Simulation summary

* MgPd3Ga2 [No. 123]: r²SCAN width of hyperbolic range 0.00 eV, mean interband ε2 from 800 to 2500 nm 24
* YHfGe4 [No. 38]: r²SCAN width of hyperbolic range 0.00 eV, mean interband ε2 from 800 to 2500 nm 38